Simulation summary

Within PW91, cubic ordered Sn0.625Ge0.375 (space group P-43m) is found to have a density of states within about 0.2 eV of the Fermi energy of 0.048 states/eV per atom.